DFT results

At the r²SCAN on HSE06 geometries level, the Ru interstitial in monoclinic HfO2 (charge -1, spin 1/2, about C1 symmetry, nucleus: O with 1 Ru at 2.11 Å and 4 Hf at 2.13 to 2.35 Å, 2.11 Å from the atom with the most spin) (remark: this charge is never the stable one; in a test radical the isotropic part was over 25% off the all-electron value) shows an isotropic ¹⁷O hyperfine coupling a of -9.93 MHz and an axial ¹⁷O hyperfine coupling b (A∥ = a + 2b) of -0.94 MHz.
According to DD-PBE0 on HSE06 geometries, Cu on Zn's site in wurtzite ZnO in P63mc (charge 0, spin 1/2, about Cs symmetry, nucleus: O with 3 Zn at 1.96 to 1.98 Å and 1 Cu at 1.99 Å, 1.99 Å from the atom with the most spin, mean of 2 alike) (remark: its structure isn't quite that of the measured centre) has an isotropic ¹⁷O hyperfine coupling a of -7.70 MHz, an axial ¹⁷O hyperfine coupling b (A∥ = a + 2b) of -5.80 MHz and a net spin on the atom (in its Voronoi cell) of 0.029 electrons.
At the r²SCAN on HSE06 geometries level, C on O's site in alpha-quartz SiO2 in P3221 (charge -1, spin 1/2, about C1 symmetry, nucleus: O with 2 Si at 1.59 to 1.64 Å, 2.81 Å from the atom with the most spin) (remark: in a test radical the isotropic part was over 25% off the all-electron value) shows an isotropic ¹⁷O hyperfine coupling a of -6.03 MHz and an axial ¹⁷O hyperfine coupling b (A∥ = a + 2b) of -1.34 MHz.
At the PBEsol on HSE06 geometries level, the O-O pair (O_{i}–O_{i}) in bixbyite In2O3 in Ia-3 (charge +1, spin 1/2, about C1 symmetry, nucleus: O with 1 O at 1.46 Å and 2 In at 2.08 to 2.24 Å, part of the defect, 2.64 Å from the atom with the most spin) shows an isotropic ¹⁷O hyperfine coupling a of -2.44 MHz, an axial ¹⁷O hyperfine coupling b (A∥ = a + 2b) of -14.4 MHz, a quadrupole coupling eQVzz/h of ¹⁷O of -18.3 MHz and a net spin on the atom (in its Voronoi cell) of 0.083 electrons.
According to PBEsol on HSE06 geometries, the Al-N pair (Al_{Ga}–N_{O}) in InGaZnO4 in P2/m (Ga and Zn ordered in rows, charge +2, spin 1/2, on the O site with 2 Ga and 2 Zn at a mean 1.99 Å, about Cs symmetry, nucleus: O with 2 Ga at 1.86 to 1.93 Å and 1 Zn at 2.06 Å, 3.09 Å from the atom with the most spin, mean of 2 alike) has an isotropic ¹⁷O hyperfine coupling a of -4.43 MHz, an axial ¹⁷O hyperfine coupling b (A∥ = a + 2b) of -2.75 MHz, a quadrupole coupling eQVzz/h of ¹⁷O of 3.80 MHz and a net spin on the atom (in its Voronoi cell) of 0.016 electrons.
At the DFT-HSE06 level, a N substitutional on O in ordered Hf0.5Zr0.5O2 in Pc (polar orthorhombic phase, Hf and Zr in alternate (001) planes, charge +2, spin 1/2, on the O site with 2 Hf and 1 Zr at a mean 2.11 Å, about C1 symmetry, nucleus: O with 2 Zr at 2.05 to 2.16 Å and 1 Hf at 2.10 Å, 2.57 Å from the atom with the most spin) shows an isotropic ¹⁷O hyperfine coupling a of -9.87 MHz, an axial ¹⁷O hyperfine coupling b (A∥ = a + 2b) of -5.54 MHz, a quadrupole coupling eQVzz/h of ¹⁷O of 1.77 MHz, a field-gradient asymmetry η of 0.16, a net spin on the atom (in its Voronoi cell) of 0.032 electrons and a net s spin on the atom (in its PAW sphere) of 0.001 electrons.
At the DFT-HSE06 level, the H-H pair (H_{i}–H_{i}) in hexagonal La2O3 in P-3m1 (charge -1, spin 1/2, about C2 symmetry, nucleus: O with 4 La at 2.30 to 2.43 Å and 2 H at 2.46 to 2.55 Å, 2.46 Å from the atom with the most spin, mean of 2 alike) (remark: this charge is never the stable one) shows an isotropic ¹⁷O hyperfine coupling a of -12.3 MHz, an axial ¹⁷O hyperfine coupling b (A∥ = a + 2b) of -9.15 MHz, a quadrupole coupling eQVzz/h of ¹⁷O of 1.38 MHz, a field-gradient asymmetry η of 0.38, a net spin on the atom (in its Voronoi cell) of 0.051 electrons and a net s spin on the atom (in its PAW sphere) of 0.002 electrons.
At the PBEsol on HSE06 geometries level, Ti on Zr's site in monoclinic ZrO2 in P21/c (charge +1, spin 1/2, about C1 symmetry, nucleus: O with 1 Ti at 2.07 Å and 2 Zr at 2.26 to 2.30 Å, with the most spin) (remark: a lower, rearranged state exists) shows an isotropic ¹⁷O hyperfine coupling a of -20.2 MHz, an axial ¹⁷O hyperfine coupling b (A∥ = a + 2b) of -78.2 MHz, a quadrupole coupling eQVzz/h of ¹⁷O of -7.83 MHz and a net spin on the atom (in its Voronoi cell) of 0.541 electrons.
According to r²SCAN on HSE06 geometries, the O vacancy in rutile TiO2 (charge +1, spin 1/2, about Cs symmetry, nucleus: O with 3 Ti at 1.87 to 2.05 Å, 2.05 Å from the atom with the most spin) (remark: the defect's images may have set the spin's place; its structure isn't quite that of the measured centre; in a test radical the isotropic part was over 25% off the all-electron value) has an isotropic ¹⁷O hyperfine coupling a of 3.11 MHz and an axial ¹⁷O hyperfine coupling b (A∥ = a + 2b) of -1.21 MHz.
At the DD-PBE0 on HSE06 geometries level, the O-O pair (O_{i}–O_{i}) in α-Al2O3 in R-3c (charge +2, spin 1, about C1 symmetry, nucleus: O with 1 O at 1.31 Å and 1 Al at 1.79 Å, part of the defect, 3.4 Å from the atom with the most spin) shows an isotropic ¹⁷O hyperfine coupling a of -25.8 MHz, an axial ¹⁷O hyperfine coupling b (A∥ = a + 2b) of -49.8 MHz, a quadrupole coupling eQVzz/h of ¹⁷O of 14.6 MHz and a net spin on the atom (in its Voronoi cell) of 0.538 electrons.
According to r²SCAN on HSE06 geometries, the F-vacancy pair (F_{O}–V_{Ga}) in beta-Ga2O3 in C2/m (charge +1, spin 3/2, on the Ga site with 4 O at a mean 1.84 Å and the O site with 3 Ga at a mean 1.91 Å, about Cs symmetry, nucleus: O with 2 Ga at 1.87 to 1.99 Å, with the most spin, mean of 2 alike) (remark: the ground state is unsure; in a test radical the isotropic part was over 25% off the all-electron value) has an isotropic ¹⁷O hyperfine coupling a of -35.3 MHz and an axial ¹⁷O hyperfine coupling b (A∥ = a + 2b) of -41.3 MHz.
According to PBEsol on HSE06 geometries, the vacancy-H pair (V_{O}–H_{i}) in α-quartz GeO2 in P3121 (charge 0, spin 1/2, about C1 symmetry, nucleus: O with 2 Ge at 1.74 to 1.79 Å, 4.25 Å from the atom with the most spin) (remark: this charge is never the stable one) has an isotropic ¹⁷O hyperfine coupling a of -53.1 MHz, an axial ¹⁷O hyperfine coupling b (A∥ = a + 2b) of -11.4 MHz, a quadrupole coupling eQVzz/h of ¹⁷O of -6.24 MHz and a net spin on the atom (in its Voronoi cell) of 0.070 electrons.
At the PBEsol on HSE06 geometries level, the Si vacancy in hafnon (HfSiO4) (charge -3, spin 1/2, about Cs symmetry, nucleus: O with 1 Si at 1.62 Å and 2 Hf at 2.26 Å, 2.22 Å from the atom with the most spin) (remark: this charge is never the stable one) shows an isotropic ¹⁷O hyperfine coupling a of -72.4 MHz, an axial ¹⁷O hyperfine coupling b (A∥ = a + 2b) of -15.9 MHz, a quadrupole coupling eQVzz/h of ¹⁷O of -3.96 MHz and a net spin on the atom (in its Voronoi cell) of 0.101 electrons.